DFT results

With BLYP, we obtain for K2SrNiN6O12 (Fm-3) (at 1.5 GPa) a largest atomic spin magnetic moment of 1.363 μB.